DFT results

[PET-OMat-S (machine-learned potential)] HfW2Mo3N6 (No. 164): atomic volume = 10.4 Å³/atom